First-principles data

Crystal, Case, Theory, Remark, Result
Hf(NH2)Br4* dissociation into HfBr4* and NH2* on the Hf/N-terminated HfN(100) surface, -, RPBE//rev-vdW-DF2, -, activation energy from the adsorbed reactant 1.10 eV
reaction Rh(EtCp)(cod)* → Rh(cyclo[CH2CH2CHCHCH2CHCHCH])(EtCp)* + H* on Rh(211) precovered with 11.2 H per nm², "1.78 nm² cell, cod: 1,5-cyclooctadiene", optB88-vdW//rev-vdW-DF2, "the same calculation in rev-vdW-DF2 missed its lab check on clean surfaces' barriers; an adsorbate's ring lies on the surface, and has nearly left its metal; the barrier may be too high, as the path starts above the reactants' lowest state", activation energy from the adsorbed reactant 1.18 eV
the reaction HCOOH* → CHOH* + O* on Mo(110) precovered with 2.3 (EtCp) per nm², 1.75 nm² cell, r2SCAN+rVV10//rev-vdW-DF2, the same calculation in rev-vdW-DF2 missed its lab check on clean surfaces' barriers, activation energy from the adsorbed reactant 0.71 eV; reverse activation energy relative to the separately adsorbed products 2.04 eV
decomposition of surface-bound SiH3Cl to surface-bound SiH3 and Cl on Si-terminated NbSi2(10-12) bearing an Cl precoverage of 9.1 per nm², 1.53 nm² of surface per periodic cell, RPBE//rev-vdW-DF2, "the surface itself rearranges; the layer rearranges into a lower form than its reference; an adsorbed state may be short-lived; the layer has a lower arrangement that the search missed; the barrier may be too high, as the path starts above the reactants' lowest state; counts from the reactant's rearranged layer; the top may be too high, as its layer is in a higher form than the reactant's; the search may have missed a lower arrangement of the layer; may include a further rebuilding of the surface; the reactant is unbound in this method, so this means little", activation energy from the adsorbed reactant 3.24 eV
the reaction SiH2I2* → SiH2I* + I* on Si-terminated TaSi2(10-12) precovered with 3.9 N(CH3)2 per nm², 1.53 nm² cell, r2SCAN+rVV10//rev-vdW-DF2, "the same calculation in rev-vdW-DF2 missed its lab check on clean surfaces' barriers; an adsorbed state may be short-lived; it may split as it lands; the layer rearranges into a higher form than its reference, and a lower one may exist; only an estimate, as no saddle converged", activation energy from the adsorbed reactant 0.78 eV
reaction C6H6* → cyclo[CCHCHCHCHCH]* + H* on Si-terminated Mo5Si3(110), -, optB88-vdW//rev-vdW-DF2, the same calculation in rev-vdW-DF2 missed its lab check, activation energy from the adsorbed reactant 0.61 eV; transition-state energy relative to the gas-phase reactant 0.19 eV
AlHCl_ads → AlH_ads + Cl_ads on aluminum-terminated NiAl(100), -, optB88-vdW//rev-vdW-DF2, the same calculation in rev-vdW-DF2 missed its lab check; an earlier saddle may be higher, activation energy from the adsorbed reactant 0.24 eV
reaction Hacac* → acac* + H* on Al/Cu-terminated η2-CuAl(001) (axes b < c < a), "Hacac: acetylacetone (enol), acac: acetylacetonate", RPBE//rev-vdW-DF2, the surface itself rearranges, activation energy from the adsorbed reactant 0.95 eV; transition-state energy relative to the gas-phase reactant -0.09 eV
"elementary step Ni(CH2CHCH2)2* → Ni(CH2CHCH2)(CH2CHCH)* + H* on NiSi(111) (Ni/Si termination, Si precoverage 2.6 nm⁻²)", 1.16 nm² of surface per periodic cell, rev-vdW-DF2, "this method missed its lab check on clean surfaces' barriers; the barrier may be too low, as DFT didn't follow the whole path", activation energy from the adsorbed reactant 1.32 eV; transition-state energy relative to the gas-phase reactant -0.46 eV
SiCl2F2* dissociation to SiClF2* + Cl* over Si-terminated HfSi(210) (lattice constants b < c < a), -, r2SCAN+rVV10//rev-vdW-DF2, the same calculation in rev-vdW-DF2 missed its lab check; DFT didn't follow the whole path, activation energy from the adsorbed reactant 0.33 eV; transition-state energy relative to the gas-phase reactant -0.28 eV
CHN(C)CHCHN* dissociation into CHCHN* and CHNC* on the Co/Si-terminated CoSi2(110) surface, -, RPBE//rev-vdW-DF2, "the surface itself rearranges; the barrier may be far too high, as the path may not begin at the reactant's lowest pose", activation energy from the adsorbed reactant 0.47 eV
reaction SiH2I2* → SiH2I* + I* on Ni-terminated δ-Ni2Si(100) (axes b < a < c) precovered with 5.7 I per nm², 1.05 nm² of surface per periodic cell, optB88-vdW//rev-vdW-DF2, "the same calculation in rev-vdW-DF2 missed its lab check on clean surfaces' barriers; an adsorbed state may be short-lived; a lower path, on which other bonds change too, may exist", activation energy from the adsorbed reactant 1.04 eV; reverse activation energy relative to the separately adsorbed products 1.02 eV
"CCHCHCHC_ads → CHCHC_ads + CHC_ads on ScSi(010) (Sc/Si-term., c < a < b)", -, RPBE//rev-vdW-DF2, a much lower path may exist, activation energy from the adsorbed reactant 1.71 eV
reaction Zr(cyclo[C(CH3)CHCCHCH])* → Zr* + cyclo[C(CH3)CHCCHCH]* on Al-terminated D023-ZrAl3(110), -, optB88-vdW//rev-vdW-DF2, the same calculation in rev-vdW-DF2 missed its lab check, activation energy from the adsorbed reactant 2.30 eV
reaction NiCp(NO)* → Ni(cyclo[CCHCHCHCH])(NO)* + H* on Si-terminated NiSi2(111) precovered with 15.6 Si per nm², 1.15 nm² of surface per periodic cell, RPBE//rev-vdW-DF2, the surface itself rearranges, "activation energy from the adsorbed reactant 2.12 eV; transition-state energy relative to the gas-phase reactant 2.07 eV; transition-state energy relative to that on the clean surface, both referenced to the gas phase 0.85 eV"
dissociation of Al(N(CH3)2)3Cl* into Al(N(CH3)2)3* and Cl* on Al/Ru-terminated RuAl(110), -, r2SCAN+rVV10//rev-vdW-DF2, the same calculation in rev-vdW-DF2 missed its lab check; the slab's lower magnetic state isn't used, activation energy from the adsorbed reactant 0.52 eV
reaction Cu(dmap)2* → Cu(CH3N(CH3)CH2C(CH3)O)(dmap)* + H* on Al/Cu-terminated θ-CuAl2(101), dmap: 1-dimethylamino-2-propoxide, r2SCAN+rVV10//rev-vdW-DF2, "the same calculation in rev-vdW-DF2 missed its lab check; a bond is so stretched that an adsorbate may be little more than its pieces; the barrier may be far too high, as the path may not begin at the reactant's lowest pose; it probably has a faster way to split", activation energy from the adsorbed reactant 1.67 eV
reaction Ti(N(CH3)2)2Cl2* → Ti(N(CH3)2)2Cl* + Cl* on Al-terminated Al3Ti(110) precovered with 17.1 H per nm², 1.4 nm² of surface per periodic cell, rev-vdW-DF2, "this method missed its lab check on clean surfaces' barriers; the layer rearranges into a higher form than its reference, and a lower one may exist; the barrier may be far too high, as the path may not begin at the reactant's lowest pose; the search may have missed a lower arrangement of the layer", activation energy from the adsorbed reactant 0.56 eV
the reaction SiCl4* → SiCl3* + Cl* on Ru/Si-terminated CsCl-type RuSi(110) precovered with 12.3 O per nm², 0.97 nm² cell, optB88-vdW//rev-vdW-DF2, "the same calculation in rev-vdW-DF2 missed its lab check on clean surfaces' barriers; the surface itself rearranges; the layer rearranges into a lower form than its reference; an adsorbed state may be short-lived; the layer has a lower arrangement that the search missed; counts from the reactant's rearranged layer; the search may have missed a lower arrangement of the layer; may include a further rebuilding of the surface; only an estimate, as no saddle converged; DFT didn't follow the whole path", activation energy from the adsorbed reactant 2.12 eV
the reaction SiH3N(CH3)2* → SiH2N(CH3)2* + H* on Si-terminated IrSi(011) (axes b < a < c) precovered with 7.6 Si per nm², 1.57 nm² cell, rev-vdW-DF2, this method missed its lab check on clean surfaces' barriers, activation energy from the adsorbed reactant 0.27 eV; transition-state energy relative to the gas-phase reactant -0.71 eV
surface reaction Ir(CH2CHCH2)(CO)3_ads → Ir(CO)3_ads + CH2CHCH2_ads over Ir(100), -, r2SCAN+rVV10//rev-vdW-DF2, the same calculation in rev-vdW-DF2 missed its lab check; it probably has a faster way to split, activation energy from the adsorbed reactant 0.38 eV; transition-state energy relative to the gas-phase reactant -5.40 eV
"MoOCl4* → MoCl4* + O* on tetragonal MoSi2(112), Si-terminated, 6.5 CH3 nm⁻² precoverage", 1.24 nm² of surface per periodic cell, r2SCAN+rVV10//rev-vdW-DF2, "the same calculation in rev-vdW-DF2 missed its lab check on clean surfaces' barriers; the surface itself rearranges; the layer rearranges into a higher form than its reference, and a lower one may exist; an adsorbed state may be short-lived; the layer has a lower arrangement that the search missed; the saddle has no imaginary mode on a rigid slab; may include a further rebuilding of the surface", activation energy from the adsorbed reactant 1.51 eV
reaction Ta(CH3C(CH2)(CH3)N)(N(CH3)2)3* → Ta(N(CH3)2)3* + CH3C(CH2)(CH3)N* on N-terminated ε-TaN(10-11), -, r2SCAN+rVV10//rev-vdW-DF2, the same calculation in rev-vdW-DF2 missed its lab check, activation energy from the adsorbed reactant 1.61 eV
cyclo[C(CH3)(NCH3)N(CH3)Si]_ad → SiC(CH3)(NCH3)2_ad on the (111) surface of Ni, -, RPBE//rev-vdW-DF2, "a bond is so stretched that an adsorbate may be little more than its pieces; probably too high; only an estimate, as no saddle converged; further bonds break past the saddle", activation energy from the adsorbed reactant 1.29 eV
reaction Al(iPr-amd)(CH3)* → Al(iPr-amd)* + CH3* on Al-terminated Ni2Al3(10-11), "iPr-amd: N,N'-diisopropylacetamidinate", optB88-vdW//rev-vdW-DF2, the same calculation in rev-vdW-DF2 missed its lab check; a much lower path may exist, activation energy from the adsorbed reactant 1.20 eV
the reaction W(C6H6)* → W(cyclo[CCHCHCHCHCH])* + H* on W(110), -, rev-vdW-DF2, "this method missed its lab check; an adsorbate's ring lies on the surface, and has nearly left its metal", activation energy from the adsorbed reactant 0.86 eV
reaction Ti(N(CH3)2)2Cl2* → Ti(CH3NCH2)(N(CH3)2)Cl2* + H* on Si-terminated C54-TiSi2(111) precovered with 8.8 Cl per nm², 1.36 nm² of surface per periodic cell, rev-vdW-DF2, "this method missed its lab check on clean surfaces' barriers; the surface itself rearranges; the layer rearranges into a lower form than its reference; the barrier may be too high, as the path starts above the reactants' lowest state; counts from the reactant's rearranged layer; the top may be too high, as its layer is in a higher form than the reactant's; the search may have missed a lower arrangement of the layer; may include a further rebuilding of the surface", activation energy from the adsorbed reactant 1.46 eV